NH2/graphene (freestanding), coverage 0.77 per nm², intact / r2SCAN+rVV10 (remark: not checked against measurements) / adsorption energy (negative if bound) -0.16 eV
a free-standing (111) film of 5 cation layers cut from polar orthorhombic (Pca21) ZrO2, polar axis c, with 1 × (O replaced by 2 F) on each face per 46 Å² cell / LDA on r2SCAN+rVV10 geometries (remark: not checked against measurements; includes the effect of the field from its faces' net charge; it may have no barrier to the lower form; only metastable) / excess energy per surface area (mean of both faces, relative to the crystal and free HF and H2O at 0 K) 0.672 J/m² / energy relative to the bulk monoclinic (P21/c) phase and free HF and H2O at 0 K 232.0 meV per cation / energy change from the bare film (per O replaced by 2 F, taking up HF and giving off H2O, negative if favorable) -2.462 eV
a-InGaZnO4 cooled at a rate of 3 × 10¹² K/s, O atom (bonded to 1 In, 2 Ga and 1 Zn; to 1 In, 1 Ga and 1 Zn without the defect; 3.46 Å from the defect) at an O vacancy (charge +2; the missing O was bonded to 1 In, 1 Ga and 2 Zn; nearest metals Zn at 1.8 Å, Zn at 1.8 Å, Ga at 2.7 Å, In at 3.0 Å and Zn at 3.0 Å) / r2SCAN meta-GGA (remark: not checked against measurements; a learned potential made the glass; includes a lasting rearrangement of the glass; without the cell's charged background, about 0.2 eV higher per unit of positive charge; with the core hole its sign may differ) / initial-state O 1s binding-energy shift (relative to its element's mean in the defect-free film) 0.50 eV / initial-state O 1s binding-energy shift (relative to the same atom without the defect) 0.22 eV
dissociation of adsorbed SiH4 into adsorbed SiH3 and H on Ru(10-15) / RPBE//rev-vdW-DF2 (remark: it probably has a faster way to split; no saddle, as the path falls straight to the products; a reactant or product has no intact minimum) / energy of the proposed path's top relative to the gas-phase reactant -2.05 eV